When FeGaS3 (Cmc21, no. 36) is calculated with r2SCAN+rVV10, the maximum local moment m_max is 3.27 μB, the magnetization is 0.00 T and the energy of the lowest non-ferromagnetic order relative to the ferromagnetic state is -576 meV per magnetic atom.
When KBiFe2O5 (Cmc21, no. 36) is calculated with r2SCAN+rVV10, the maximum local moment m_max is 3.48 μB, the magnetization is 0.00 T and the energy of the lowest non-ferromagnetic order relative to the ferromagnetic state is -394 meV per magnetic atom.